First-principles data

| compound | system | method | remark | segregation energy from substitutional solution in bulk copper (negative when the solute is bound) [eV] |
|---|---|---|---|---|
| Sb at the [001] Σ13 (320) symmetric tilt grain boundary in fcc Cu | solute on the Cu site 1.3 Å away from the interface plane, boundary area of 0.69 nm² per solute atom | r2SCAN | this method missed its lab check | -0.38 |